Calculated properties

| crystal | system | theory | remark | result |
|---|---|---|---|---|
| hydroxylated (0001) surface of α-Al2O3 with a bridging OH density of 15.3 nm⁻² | reaction O-SiMe3* + H2O → O-H* + SiMe3(OH) (inhibitor's displacement; following O-H* + SiMe3(NMe2) → O-SiMe3* + HNMe2; the grafted Si is bonded to one O of the surface), 1.37 nm² supercell | r2SCAN+rVV10 | other bonds change too; the saddle covers only part of the step | d(H–O) at the TS (bond formed) 1.02 Å; d(Si–O) at the TS (bond formed) 2.26 Å; transition-state interatomic distance of the Si–O bond broken in the reaction 1.78 Å; transition-state interatomic distance of the H–O bond broken in the reaction 1.56 Å; lower bound on the size of the imaginary frequency along the reaction coordinate at the TS 169 cm-1 |
| methylated amorphous SiO2 with 2.8 Si-CH3/nm² and 1.4 OH/nm² (model of SiOCH) | reaction OH* + Hhfac → hfac* + H2O (Hhfac = hexafluoroacetylacetone (enol)), surface cell area 1.45 nm² | r2SCAN+rVV10 | one patch of a glass that a learned potential made; the slab may have a lower form | d_TS(H–O) of the bond formed in the reaction 0.96 Å; d_TS(Si–O) of the bond formed in the reaction 1.69 Å; O–H separation at the saddle point for the bond that breaks 3.23 Å; Si–O separation at the saddle point for the bond that breaks 2.75 Å; lower bound for the imaginary normal-mode frequency of the first-order saddle point 36 cm-1; zero-point energy correction to the transition-state energy relative to the separated reactants 0.03 eV |
| non-crystalline TiO2 with 4.1 surface OH groups per square nanometer | reaction butanal → C4H7O* + H* (as an enolate), surface cell area 1.46 nm² | r2SCAN+rVV10 | one patch of a glass that a learned potential made | d_TS(H–O) of the bond formed in the reaction 1.24 Å; d_TS(O–Ti) of the bond formed in the reaction 1.98 Å; C–H separation at the saddle point for the bond that breaks 1.41 Å; lower bound for the imaginary normal-mode frequency of the first-order saddle point 969 cm-1 |
| non-crystalline HfO2 with 6.7 surface OH groups per square nanometer | reaction benzotriazole → C6H4N3* + H* (by N-H scission), surface cell area 1.19 nm² | r2SCAN+rVV10 | one patch of a glass that a learned potential made | d_TS(H–O) of the bond formed in the reaction 1.20 Å; d_TS(N–Hf) of the bond formed in the reaction 2.54 Å; N–H separation at the saddle point for the bond that breaks 1.28 Å; lower bound for the imaginary normal-mode frequency of the first-order saddle point 416 cm-1; zero-point energy correction to the transition-state energy relative to the separated reactants -0.05 eV |